First-principles data

RPBE//rev-vdW-DF2 run on the reaction Ir(CH3C(O)CC(CH3)O)(CO)2* → Ir(CO)2* + CH3C(O)CC(CH3)O* on Ir(111) (remark: this method puts whole depositions too far uphill) finished: reaction energy (each species adsorbed separately) = -0.28 eV
r²SCAN with semicore states run on amorphous In-Ga-Zn-O (In:Ga:Zn = 1:4:1), Ga atom (bonded to 5 O at 1.86 to 2.28 Å), defect-free, quenched sample 1 (remark: such values missed their lab check; a learned potential made the glass) finished: quadrupole coupling C_Q of ⁷¹Ga = -10.6 MHz